Simulation summary

We ran rev-vdW-DF2 on SO3 in P2_1/c and found that its strong-absorption onset (α = 10 μm⁻¹) is 6.040 eV, its optical reflectivity at a wavelength of 589 nm is 7.924 %, its refractive index n (λ = 589 nm) is 1.784, its optical constant k at λ = 589 nm is 0.000, its refractive index n (λ = 193 nm) is 2.450 and its optical constant k at λ = 193 nm is 0.265.